When Ni₂Cu₄₉Ge₆ [Cm] is calculated with DFT (PBEsol), the K0 is 160 GPa.

We ran r2SCAN+rVV10 on K3Rh9In3Sn8 [R-3m] and found that its elongation of the Wulff shape is 1, its flatness of the crystal's equilibrium form is 5.19, its Wulff area fraction of the main facet family is 73 % and its average surface energy γ_avg of the Wulff particle is 0.37 J/m².

When WMoOsB [Cmc2₁] is calculated with r2SCAN meta-GGA, the theoretical density is 15.69 g/cm³, the signed distance to the hull of all other phases (positive above) is 90 meV/atom, the cohesive energy is 7.17 eV atom⁻¹ and the N(EF) is 0.37 per eV per atom.

When Ba₂Au₂Si [Cmcm] is calculated with r2SCAN meta-GGA, the K0 is 40 GPa.

When Sr₈Ti₇O₂₀(O₂)₂ [P1̄] is calculated with r2SCAN+U, the K0 is 148 GPa.

We ran r2SCAN meta-GGA on Zr₃NbC₄ [R3̄m] and found that its volume per atom is 12.6 Å3/atom.

When ordered Ga₀.₅Al₀.₅As [Pna2₁] is calculated with r2SCAN+rVV10, the G is 45 GPa and the Young's modulus (Y) is 113 GPa.

When Sb₄Te₂Se [R3̄m] is calculated with r2SCAN+rVV10, the enthalpy of formation is -0.14 eV atom⁻¹.